Crystal  Symmetry  System  Method  Remark  Result
zincblende aluminium phosphide  -  Al_{P} center  r2SCAN with HSE06 band edges  further charges may be stable  PL FWHM (300 K, hole capture, initial charge 0) 0.35 eV
monoclinic Sr₃B₆O₁₁F₂  P2₁, No. 4  V_{F} center, Wyckoff position 2a (0.34, 0.44, 0.9)  r2SCAN with HSE06 band edges  further charges may be stable  PL FWHM (300 K, hole capture, initial charge 0) 0.65 eV
rhombohedral tin sesquioxide  R-3, No. 148  S_{O} center  r2SCAN+rVV10 with HSE06 band edges  -  PL FWHM (300 K, hole capture, initial charge -2) 0.57 eV
double perovskite Ba₂ScTaO₆  -  V_{Ba} center  r2SCAN with HSE06 band edges  further charges may be stable  emission bandwidth at room temperature for electron capture by a center of charge -1 0.63 eV
thortveitite-type magnesium diphosphate  -  S_{O} center, crystallographic position 8j, x/a = 0.23, y/b = 0.15, z/c = 0.22  r2SCAN with HSE06 band edges  further charges may be stable  emission bandwidth at room temperature for electron capture by a center of charge +1 0.83 eV
monoclinic Mg₃ZnO₄  Cm, No. 8  Li_{Mg} center, Wyckoff position 2a (0.25, 0, 0.92)  r2SCAN with HSE06 band edges  further charges may be stable  emission bandwidth at room temperature for electron capture by a center of charge 0 0.66 eV
triclinic RbZn₂(HPO₄)(PO₄)  P-1, No. 2  Li_{Zn} center, 2i Wyckoff site with reduced coordinates (0.31, 0.39, 0.89)  r2SCAN with HSE06 band edges  further charges may be stable  emission bandwidth at room temperature for electron capture by a center of charge 0 0.85 eV
Zr2ON2  P1  C on N's site, site 1a at 0.98 1.0 0.74  r2SCAN with HSE06 band edges  -  emission bandwidth at room temperature for electron capture by a center of charge 0 0.47 eV
nordenskiöldine (CaSn(BO₃)₂)  -  N_{O} center  r2SCAN with HSE06 band edges  -  PL FWHM (300 K, hole capture, initial charge -1) 0.79 eV
monoclinic strontium dialuminate  C2/c, No. 15  V_{Sr} center  r2SCAN with HSE06 band edges  further charges may be stable  emission bandwidth at room temperature for electron capture by a center of charge -1 0.73 eV
columbite-type zinc metavanadate  -  Znᵢ center  r2SCAN with HSE06 band edges  -  PL FWHM (300 K, hole capture, initial charge +1) 0.46 eV
orthorhombic LiCa₇Ge₃H₃  Pnma, No. 62  V_{H} center, Wyckoff 4c, x = 0.25, y = 0.25, z = 0.04  r2SCAN with HSE06 band edges  -  emission bandwidth at room temperature for electron capture by a center of charge +1 0.30 eV